* C₂H₁₂N₁₂O₄ (C2/c, #15), at p = 4 GPa: HSE06+D3 longest O–neighbour distance in the first coordination sphere 1.006 angstrom, volume strain εV -10.45 %
* higher manganese silicide Mn₄Si₇, [001] axis strained uniaxially by -0.8%: PBEsol (remark: doubtful) direction-averaged optical dielectric constant 26.04, long-wavelength index of refraction (isotropic average) 5.103
* wurtzite CdSe (P63mc), +1.2% uniaxial strain along [1-100]: DD-r2SCANH calculated minimum direct energy gap 1.890 eV; vs experiment: unstrained CdSe (P63mc): band gap = 1.7 eV (bulk)
* InGa3Al4N2P6 (Cm), +2.4% shear strain between [100] and [010]: r2SCAN calculated electronic band gap 0.0 eV
* Ca1 Ge1 S2 (Fd3̄m, #227): PBEsol C44 28.89 GPa, median ħω of optical transitions 4.324 eV, VRH Poisson's ratio 0.241, longitudinal sound velocity vl (polycrystalline) 5.944 km/s, aggregate shear-wave velocity VS 3.474 km/s, Debye temperature from elastic constants 415.2 K
* Co2 Mn1 Ni4 Pt1 (P4/mmm, #123): vdW-DF-cx average DOS within approximately ±0.2 eV of the Fermi level 1.431 states/eV per atom, spin polarization around the Fermi energy -33.02 %, maximum atom-resolved spin moment 2.854 Bohr magnetons
* cubic LaTiO₃, at p = 8 GPa: SCAN average DOS within approximately ±0.2 eV of the Fermi level 0.388 states/eV per atom
* Co2 Li1 Zr2 (Immm, #71), [010] axis strained uniaxially by -1%: PBEsol reflectance at 589 nm 53.10 %, n(589 nm) 3.285, imaginary part of the refractive index at 589 nm 3.107, n(193 nm) 0.760, imaginary part of the refractive index at 193 nm 2.106